Simulation summary

When As on N's site next to Mn on Ga's site in wurtzite GaN in P63mc (charge +1, spin 3/2, about Cs symmetry, nucleus: N with 1 Mn at 1.90 Å and 3 Ga at 1.98 Å, 1.9 Å from the atom with the most spin) is calculated with r2SCAN on HSE06 geometries, the quadrupole coupling eQVzz/h of ¹⁴N is 0.94 MHz and the net spin on the atom (in its Voronoi cell) is -0.036 electrons.
We ran r2SCAN on HSE06 geometries on the Y_Al-Si_Al associate in wurtzite AlN (charge 0, spin 1/2, about C1 symmetry, nucleus: N with 1 Si at 1.81 Å and 3 Al at 1.90 to 1.96 Å, 1.81 Å from the atom with the most spin) and found that its quadrupole coupling eQVzz/h of ¹⁴N is 0.95 MHz and its net spin on the atom (in its Voronoi cell) is 0.082 electrons.
We ran r2SCAN on HSE06 geometries on the N_B-N_B associate in h-BN in P6_3/mmc, No. 194 (at the measured lattice, charge -1, spin 1/2, about C1 symmetry, nucleus: N with 3 N at 1.40 to 1.46 Å, part of the defect, 2.74 Å from the atom with the most spin) (remark: a lower, rearranged state exists) and found that its quadrupole coupling eQVzz/h of ¹⁴N is -7.89 MHz and its net spin on the atom (in its Voronoi cell) is 0.009 electrons.